Simulation summary

a-InGaZnO4 obtained at a quenching rate of 270 K ps⁻¹, Zn atom (bonded to 4 O; 2.48 Å from the defect) at an O vacancy holding two H (charge +2; as one H on metal and a hydroxyl; the missing O was bonded to 2 In and 2 Ga; nearest metals Ga at 1.8 Å, In at 2.0 Å, Ga at 2.4 Å, In at 2.6 Å and In at 3.7 Å) / r2SCAN meta-GGA (remark: not checked against measurements; a learned potential made the glass; without the cell's charged background, about 0.2 eV higher per unit of positive charge; with the core hole its sign may differ) / Zn 1s XPS binding energy shift (initial-state approximation) referenced to the mean of all Zn sites in the defect-free film 0.37 eV / initial-state zinc 1s core-electron binding energy minus that of the same atom without the defect 0.71 eV